Simulation summary

| compound | space group | case | theory | remark | result |
|---|---|---|---|---|---|
| monoclinic HfO2 | #14 | pair made of a Si-on-Hf substitution and a Si-on-Hf substitution, net spin 1 μB at charge -1 and 0 μB at charge -2 | HSE06 + one-dimensional multiphonon theory | one charge is never the lowest (negative U); such values missed their lab check badly, and real capture can be far faster | direct multiphonon-emission cross section for conduction-band electron capture at 300 K, q = -1 9.7e-17 cm²; direct multiphonon-emission cross section for conduction-band electron capture at 150 K, q = -1 2.7e-17 cm²; direct multiphonon-emission cross section for conduction-band electron capture at 450 K, q = -1 1.6e-16 cm²; direct multiphonon electron capture coefficient at 300 K for the defect in charge state -1 9.1e-10 cm³/s; activation energy of the electron capture cross-section near 300 K, charge state -1 0.04 eV |
| 4H-SiC | #186 | pair made of a vacancy on the C sublattice and a P-on-Si substitution, on the hexagonal site of Si and the quasi-cubic site of C, net spin 0 μB at charge +3 and 1 μB at charge +2, in a metastable form at charge +2 | HSE06 + one-dimensional multiphonon theory | the pair isn't bound at some charges; the repulsion is overstated; such values missed their lab check badly, and real capture can be far faster | direct multiphonon-emission cross section for valence-band hole capture at 300 K, q = +2 5e-19 cm²; direct multiphonon-emission cross section for valence-band hole capture at 150 K, q = +2 1.9e-20 cm²; direct multiphonon-emission cross section for valence-band hole capture at 450 K, q = +2 2.3e-18 cm²; direct multiphonon hole capture coefficient at 300 K for the defect in charge state +2 4.6e-12 cm³/s; activation energy of the hole capture cross section near 300 K for charge state +2 0.11 eV |
| wurtzite ZnO | #186 | Cr-on-Zn substitution, net spin 2 μB at charge +2 and 3 μB at charge +1 | DD-r2SCAN + one-dimensional multiphonon theory with HSE06 coupling | from an extrapolated curve; other routes probably dominate; such values missed their lab check badly, and real capture can be far faster | direct multiphonon-emission cross section for conduction-band electron capture at 300 K, q = +2 2.8e-16 cm² |
| alpha-Al2O3 | R-3c | Bi on Al's site, net spin 0 μB at charge +2 and 1 μB at charge +1 | HSE06 + one-dimensional multiphonon theory | depends on where the coupling is taken; such values missed their lab check badly, and real capture can be far faster | direct multiphonon-emission cross section for valence-band hole capture at 300 K, q = +1 1.5e-20 cm²; direct multiphonon-emission cross section for valence-band hole capture at 150 K, q = +1 9.4e-22 cm²; direct multiphonon-emission cross section for valence-band hole capture at 450 K, q = +1 8.4e-20 cm²; direct multiphonon hole capture coefficient at 300 K for the defect in charge state +1 1.2e-13 cm³/s; activation energy of the hole capture cross section near 300 K for charge state +1 0.11 eV |
| β-Si3N4 | - | pair made of a P-on-Si substitution and a Ge-on-Si substitution, net spin 0 μB at charge -1 and 1 μB at charge -2, in a metastable form at charge -2 | r2SCAN + one-dimensional multiphonon theory with HSE06 coupling | it has rearranged away from the named sites; one charge is never the lowest (negative U); such values missed their lab check badly, and real capture can be far faster | direct multiphonon-emission cross section for conduction-band electron capture at 300 K, q = -1 9.7e-20 cm² |
| zincblende BN | - | Ti-on-B substitution, net spin 1 μB at charge 0 and 2 μB at charge -1 | r2SCAN + one-dimensional multiphonon theory with HSE06 coupling | such values missed their lab check badly, and real capture can be far faster | direct multiphonon-emission cross section for conduction-band electron capture at 300 K, q = 0 7.5e-18 cm² |
| wurtzite GaN | - | pair made of a Mg-on-Ga substitution and a Li-on-Ga substitution, net spin 1 μB at charge -2 and 0 μB at charge -3 | HSE06 + one-dimensional multiphonon theory | the pair isn't bound at some charges; such values missed their lab check badly, and real capture can be far faster | direct multiphonon-emission cross section for conduction-band electron capture at 300 K, q = -2 4.2e-20 cm²; direct multiphonon-emission cross section for conduction-band electron capture at 150 K, q = -2 4.2e-21 cm²; direct multiphonon-emission cross section for conduction-band electron capture at 450 K, q = -2 1.3e-19 cm²; direct multiphonon electron capture coefficient at 300 K for the defect in charge state -2 1.1e-12 cm³/s; activation energy of the electron capture cross-section near 300 K, charge state -2 0.08 eV |
| β-Ga2O3 | C2/m | S on O's site next to a vacancy of O, on the O site with 3 Ga neighbours at a mean 1.91 Å and the O site with 4 Ga neighbours at a mean 2.01 Å, net spin 1 μB at charge +3 and 0 μB at charge +2 | DD-r2SCAN + one-dimensional multiphonon theory with HSE06 coupling | one charge is never the lowest (negative U); the same atoms are lower as another defect; the pair isn't bound at some charges; the host also self-traps holes; the repulsion is overstated; such values missed their lab check badly, and real capture can be far faster | direct multiphonon-emission cross section for valence-band hole capture at 300 K, q = +2 4.5e-24 cm² |